Computed values

Compound, Space group, System, Theory, Remark, Result
BeFeCoSi, F-43m, "(110) surface, 3.8 Å film", DFT (PBE), doubtful, average DOS within approximately ±0.2 eV of the Fermi level 1.474 states/eV per atom
CdI2-type iron(II) bromide, -, "2D slab, 2 layers", RPBE, -, average DOS within approximately ±0.2 eV of the Fermi level 0.858 states/eV per atom; DOS spin polarization near E_F -100 %; maximum local spin moment 3.402 μB
E-phase TiNiSi, -, "(100) surface, 12.2 Å film", DFT (PBE), -, average DOS within approximately ±0.2 eV of the Fermi level 0.569 states/eV per atom
TiNiSi₂, "Pmmn, No. 59", -, DFT (PBEsol), -, average DOS within approximately ±0.2 eV of the Fermi level 0.334 states/eV per atom; Hill shear modulus 60.24 GPa; VRH-averaged elastic modulus E 159.3 GPa
face-centered cubic lithium, -, "(001) surface, 8.6 Å film", r2SCAN meta-GGA, -, average DOS within approximately ±0.2 eV of the Fermi level 0.482 states/eV per atom
TiMoN₂, "P6̄m2, No. 187", "(112̄0) surface, 5.7 Å film", DFT (PBE), -, average DOS within approximately ±0.2 eV of the Fermi level 0.731 states/eV per atom
D022-TiGa3, I4/mmm, "(100) surface, 7.5 Å film", DFT-LDA, -, average DOS within approximately ±0.2 eV of the Fermi level 0.727 states/eV per atom
CoNi₂Si₆, "P3̄m1, No. 164", "(101̄0) surface, 13.2 Å film", DFT-LDA, doubtful, average DOS within approximately ±0.2 eV of the Fermi level 0.317 states/eV per atom